Computed values

When CuThSbO (P4/nmm) is calculated with MACE-MPA-0 (machine-learned potential), the cell volume per atom is 19 Å3/atom.
When Hf₃SSe₃Te₂ (P3m1) is calculated with TM, the average DOS within approximately ±0.2 eV of the Fermi level is 0.212 states/eV per atom.
When Sn₄Cu₃Au (P-3m1) is calculated with PET-MAD-S 1.6 (machine-learned potential), the c44 is 35.90 GPa, the ν_H is 0.346, the isotropic aggregate V_P is 3.656 km s⁻¹, the transverse sound velocity v_t of the polycrystalline aggregate is 1.774 km s⁻¹ and the Debye temperature from elastic constants is 219.7 K.
When CuAuSO (R3m) is calculated with MACE-MPA-0 (machine-learned potential), the ΔH_f is 0.0 eV/atom.
We ran PBEsol on MoZrSi₂C₄ (P3m1) (P3m1 order with 10% unlike pairs) and found that its ΔH_f is 0.1 eV/atom.
When Fe₂LaGe (P6₃/mmc) is calculated with r2SCAN, the bulk modulus K is 81 GPa.
When AuCuCo₆ (P2/m) is calculated with PBEsol+SOC, the magnetization M is 1.2 μ_B/atom.
We ran AM05 on SnCaN₂ (P4/nmm) (remark: doubtful: it includes the strain energy of another functional's geometry) and found that its ΔH_f is -0.4 eV/atom.
When Ni₄AuCo₃ (Cm) is calculated with PET-OMat-S (machine-learned potential), the cell volume per atom is 12 Å3/atom.
When TiCr5Ga2 (P-4m2) is calculated with PET-OMat-S (machine-learned potential), the bulk modulus K is 151 GPa.
When AlTaTi₂ (P4/mmm) is calculated with HSE12s, the average DOS within approximately ±0.2 eV of the Fermi level is 0.719 states/eV per atom and the average Fermi velocity is 4.505 10⁵ m/s.
When Zr6CrSb2 (P-62m) is calculated with PBEsol, the c33 is 166.7 GPa, the c44 is 72.59 GPa, the ν_H is 0.314, the isotropic aggregate V_P is 5.010 km s⁻¹, the transverse sound velocity v_t of the polycrystalline aggregate is 2.609 km s⁻¹ and the Debye temperature from elastic constants is 316.1 K.
When Sc2FeIn4Sn2 (I4/mmm) is calculated with r2SCAN, the c33 is 130.7 GPa, the c44 is 14.43 GPa and the ν_H is 0.348.
We ran r2SCAN0 on B₄NP₂As (P3m1) (at 10 GPa) (remark: doubtful) and found that its calculated band gap E_g is 1.4 eV.
When CoGaF₆ (R-3) (-0.75% uniaxial strain along [0001]) is calculated with HSE06, the largest single-site spin moment (m_max) is 3.343 μB.
We ran r2SCAN on VMgF₆ (P4/mmm) (P4/mmm order with 33% unlike pairs) and found that its cell volume per atom is 14 Å3/atom.
We ran SevenNet-0 (machine-learned potential) on PbFCl-type GdOCl (+3% uniaxial strain along [001], other dimensions held) and found that its strain energy E_s is 2.147 meV atom⁻¹ and its uniaxial stress (tension positive) is 1.014 GPa.
When Co₆IrNb (P4/mmm) is calculated with PBEsol, the magnetization M is 0.6 μ_B/atom.
We ran HSE06 on PtTiSc (P-62m) (remark: doubtful: it includes the strain energy of another functional's geometry) and found that its ΔH_f is -1.0 eV/atom.
When Zn₃HgSe₃Te (P3m1) is calculated with PET-OMat-S (machine-learned potential) (remark: without LO-TO splitting), the highest Γ-point phonon frequency is 209 cm-1.
We ran r2SCAN on GaRuCr (P3m1) and found that its average DOS within approximately ±0.2 eV of the Fermi level is 0.548 states/eV per atom, its DOS spin polarization near E_F is -2.77 %, its Hill shear modulus is 91.81 GPa, its Young's modulus E in the Hill approximation is 235.3 GPa, its c11 is 323.8 GPa and its c12 is 119.5 GPa.
We ran r2SCAN on Cu3Au-type Cu₃Pt (+1% biaxial strain in the (110) plane) and found that its cell volume per atom is 13 Å3/atom.
When CuIr₆Fe (P4/mmm) is calculated with PBEsol, the c11 is 396.6 GPa, the c12 is 138.4 GPa, the c13 is 147.9 GPa, the c33 is 402.0 GPa, the c44 is 190.1 GPa and the ν_H is 0.212.
We ran RS-DDH on C₇H₄Br₂S (P2₁/m) and found that its calculated direct band gap is 2.989 eV.
We ran r2SCAN+D3(BJ) on SO2 (P42/mbc) and found that its calculated band gap E_g is 4.7 eV.
When FeCoMn4 (P21/m) (on the lattice of FeCoNi4) is calculated with r2SCAN (remark: doubtful), the magnetization M is 1.4 μ_B/atom.
When AlPt₂Pd₄La₂ (C2/m) is calculated with r2SCAN, the shortest Pt nearest-neighbour distance is 2.473 Å and the maximum first-shell bond length around platinum is 2.473 Å.
We ran PBEsol on PdCo4 (I4/m) and found that its cell volume per atom is 11 Å3/atom.
We ran HSE06 on LiAlO2 (P63/mmc) (at 4 GPa) and found that its relative volume change is -2.508 %.
When NbSn2S2Se4 (P3m1) (-1.2% biaxial strain in the (0001) plane) is calculated with r2SCAN+D3(BJ), the cell volume per atom is 23 Å3/atom.
We ran mBEEF on AlCoRuV (P4mm) (on the lattice of VRuCoGa) and found that its magnetization M is 0.3 μ_B/atom.
When GaB₄N₂P₃ (R3m) is calculated with r2SCAN+rVV10, the ΔH_f is -0.2 eV/atom.